First-principles data

The reaction O-H* + Ru(dmbd)(CO)3 → O-Ru(CO)3(dmbd·H)* (Ru(dmbd)(CO)3 = tricarbonyl(2,3-dimethylbutadiene)ruthenium) at a full inhibitor layer of acetic acid (bound by AcOH + OH* → C2H3O2* + H2O; 0.7 per nm²) on amorphous SiO2 with a methylated surface, used as a model of SiOCH, having 2.8 Si-CH3 and 1.4 OH per square nanometer (1.45 nm² supercell, gas pressure 10 Pa) was studied in transition-state theory on HSE06-D3(BJ)//r²SCAN+rVV10 (remark: not checked against measurements; an unconfirmed saddle; one patch of a glass that a learned potential made; the product can fall back, so it assumes a further step that takes 1 s; the slab may have a lower form; with estimated vibrations), where its log10 of the net rate per site in s⁻¹, ignoring competing reactions (150 °C) equals -35.3, its log10 of the net rate per site in s⁻¹, ignoring competing reactions (250 °C) equals -31.5 and its log10 of the net rate per site in s⁻¹, ignoring competing reactions (350 °C) equals -28.9.

A Cl atom (bonded to Hf; accepting an H bond from O; Cl-Hf 2.54 Å; one of 3 alike) of intact adsorbed HfCl4 on OH-terminated amorphous InGaZnO4 (6.9 OH nm⁻²) (surface concentration Γ = 0.86 nm⁻²) was studied in r²SCAN ΔSCF on r²SCAN+rVV10 geometries (remark: its lab check passed, but had no case like this; one small patch, and a learned potential made the glass; the surface is metastable, as it has a lower form; a bond of the surface opens), where its core-level Cl 2p3/2 binding energy (from the vacuum level of the adsorbate-free surface, calibrated to one measured line) equals 202.77 eV.